formula & space group & functional & remark & ω$_{max}$(Γ) [cm⁻¹] \\
\hline
CaPt2Sn & P4/mmm & GGA-PBEsol & without LO-TO splitting & 244 \\